Computed values

compound, case, method, remark, gas-phase electronic energy component of the Gibbs free energy of activation at 25 °C [kJ mol⁻¹], contribution of implicit solvation to the free energy of activation at 25 °C [kJ mol⁻¹], ΔZPVE term in ΔG‡ (25 °C) [kJ mol⁻¹], thermal enthalpy term ΔH‡_therm of the Gibbs energy of activation at 25 °C [kJ mol⁻¹], activation entropy term −TΔS‡ at 25 °C [kJ mol⁻¹]
aqueous cleavage of the Si-Cl bond of Si(OSiH3)2(OH)-Cl (a cluster model of SiO2 with leftover Cl) by water, "extra explicit H2O: 3, medium: pure water, mechanism: associative", ωB97M-V/SMD//B3LYP-D4, this method missed its lab check, -2.1, -12.7, 9.4, -1.2, 48.5
"aqueous H₂O₂ etch step on an oxidized Ti nitride surface (cluster Ti(OH)₃-NH₂, Ti-N bond broken, O-O bond kept)", "extra explicit waters: 3, etchant: 1 M, path: new group binds to the metal first", ωB97M-V/SMD//B3LYP-D4, "this method missed its lab check; the metal has fewer neighbors than in many solids, so may react far more easily than its film; the metal may hold too few waters; ωB97M-V's barriers on metals are below measured ones", 53.4, 14.3, -9.5, 1.9, -6.7
Si–Cl cleavage step in the wet etching of SiO₂ containing residual Cl by aqueous OH⁻ (cluster model Si(OSiH₃)₃-Cl), "direct mechanism with no adduct intermediate, 3 additional explicit waters, etchant concentration 1 mol/L", ωB97M-V/SMD//B3LYP-D4, this method missed its lab check, -106.1, 68.6, 14.7, -4.7, 71.9
HF₂⁻ pathway for Si–N cleavage of the SiO_xN_y model cluster Si(OSiH₃)₃-NHSiH₃ in water, "extra explicit waters: 3, etchant: 1 M, mechanism: associative", ωB97M-V/SMD//B3LYP-D4, this method missed its lab check; ωB97M-V's Si-N barriers are far below those from measured etch rates, -103.4, 70.2, 15.4, -4.1, 67.1
aqueous Si etch reaction in which HF aided by acetic acid cleaves the Si-Si bond of the model cluster Si(OH)₃-SiH₃, "3 extra explicit H2O, [preassociated etchant] = 1 M, associative mechanism", ωB97M-V/SMD//B3LYP-D4, this method missed its lab check, 32.2, -21.9, 6.4, 0.2, 51.3
hydrolytic cleavage of the silicon–oxygen bond of the SiO₂ model compound Si(OSiH₃)₂Cl-OSiH₃ by H2O in an aqueous medium, "extra explicit H2O: 3, medium: pure water, mechanism: associative", ωB97M-V/SMD//B3LYP-D4, this method missed its lab check, 31.6, -24.7, 3.3, -4.8, 61.6
reaction of the OH⁻ anion with Ge(SiH₃)₂F–SiH₃ (model compound for SiGe) that cleaves the Ge–Si linkage in water, "extra explicit waters: 3, etchant: 1 M, mechanism: associative", ωB97M-V/SMD//B3LYP-D4, this method missed its lab check; ωB97M-V's barriers for Ge and SiGe are far above those from measured etch rates, 97.0, 27.2, -2.4, -3.4, 7.3
OH⁻ attack on Ge(SiH₃)₂F–H (molecular model of SiGe) in water with rupture of the Ge–H bond, "extra explicit waters: 3, etchant: 1 M, mechanism: associative", ωB97M-V/SMD//B3LYP-D4, this method missed its lab check; ωB97M-V's barriers for Ge and SiGe are far above those from measured etch rates, 102.3, 12.2, -13.6, -2.8, 5.6